Simulation summary

Fm-3m Li2O(111) on Fddd Ag2SO4(001) was studied in r2SCAN+rVV10, where its separation work equals 0.778 J/m², its shortest interfacial contact distance equals 1.89 Å and its interfacial dipole energy equals -2.15 eV.

I4/mmm In(001) on I-4 ZnGa2S4(100) was studied in r2SCAN+rVV10 with HSE06 band edges (remark: this method failed a lab check: a barrier's change between two metals on one substrate), where its n-type Schottky barrier equals 1.37 eV and its p-type Schottky barrier equals 2.20 eV.

Within r2SCAN+rVV10, P63/mmc Hf(0001) on Pm-3m BaSnO3(100), fit 3 (remark: this method failed a lab check: work of separation) is found to have a separation work of 1.59 J/m².

Within r2SCAN+rVV10, Pm-3m HoRh(111) on Fm-3m Rb2O(111) (remark: this method failed a lab check: work of separation) is found to have a separation work of 1.47 J/m².

Within r2SCAN+rVV10 with HSE06 band edges, the scandium disilicate (010)/cadmium telluride (110) interface is found to have a valence band offset ΔEv (positive if lower in CdTe) of -3.42 eV and a conduction band offset ΔEc (positive if lower in CdTe) of 1.67 eV.

Within r2SCAN+rVV10 with HSE06 band edges, the argon(100)/orthorhombic cesium lead bromide (010) interface is found to have a valence band offset ΔEv (positive if lower in CsPbBr3) of -5.08 eV and a conduction band offset ΔEc (positive if lower in CsPbBr3) of 3.66 eV.

Within r2SCAN+rVV10, F-43m InP(110) on Fd-3m Gd2Ti2O7(110) is found to have a separation work of 0.304 J/m², a shortest interfacial contact distance of 1.65 Å and an interfacial dipole energy of 1.21 eV.

Within r2SCAN+rVV10, boron arsenide (110) with a palladium(110) overlayer is found to have a shortest interfacial contact distance of 2.07 Å and an interfacial dipole energy of -0.280 eV.

zinc oxide (11-20) with a tungsten carbide (11-20) overlayer was studied in r2SCAN+rVV10 (remark: this method failed a lab check: work of separation), where its separation work equals 2.47 J/m².

Within r2SCAN+rVV10 with HSE06 band edges, Ti2AlN(10-10)/aluminum antimonide (110) (remark: this method failed a lab check: a barrier's change between two metals on one substrate) is found to have an n-type Schottky barrier of 1.00 eV and a p-type Schottky barrier of 0.551 eV.

Within r2SCAN+rVV10 with HSE06 band edges, Fm-3m PbF2(111) on P63/mmc WS2(0001) is found to have a valence band offset ΔEv (positive if lower in WS2) of -1.88 eV and a conduction band offset ΔEc (positive if lower in WS2) of 2.04 eV.

the interface of InGaAs (In content 43.75%) with InAlP (In content 43.75%), pseudomorphic on GaAs(001) was studied in HSE06 + spin-orbit coupling, where its conduction band offset ΔEc (positive if lower in In0.4375Ga0.5625As) equals 0.436 eV, its valence band offset ΔEv (positive if lower in In0.4375Al0.5625P) equals 0.956 eV, its calculated band gap of In0.4375Ga0.5625As equals 0.784 eV and its calculated band gap of In0.4375Al0.5625P equals 2.18 eV.